DFT results

Within r²SCAN+U, Mn7O8 in Fm-3m is found to have a r2SCAN+U full-QHA orientation-averaged linear expansion coefficient αL(300 K) of 11.1 ppm/°C and a share of the positive mode contribution to thermal expansion compensated by NTE modes at T = 300 K, calculated with r2SCAN+U of 0.0 %. Mn3Al8O18 in R-3 was studied in r²SCAN+U, where its r2SCAN+U full-QHA orientation-averaged linear expansion coefficient αL(300 K) equals 5.7 ppm/°C and its fraction of the positive contribution to thermal expansion canceled by modes with negative Grüneisen parameters at 300 K (r2SCAN+U) equals 0.0 %. Within r²SCAN+U+rVV10, fully quasi-harmonic, Rb2NiMnCl6 in P4/mmm is found to have a r2SCAN+U full-QHA orientation-averaged linear expansion coefficient αL(300 K) of 26.3 ppm/°C. Within r²SCAN+U, fully quasi-harmonic, NiGe(BO3)2 in R-3 is found to have a r2SCAN+U full-QHA orientation-averaged linear expansion coefficient αL(300 K) of 6.4 ppm/°C. NiAlCrO4 in P4122 was studied in r²SCAN+U, where its r2SCAN+U full-QHA orientation-averaged linear expansion coefficient αL(300 K) equals 4.9 ppm/°C and its fraction of the positive contribution to thermal expansion canceled by modes with negative Grüneisen parameters at 300 K (r2SCAN+U) equals 0.0 %.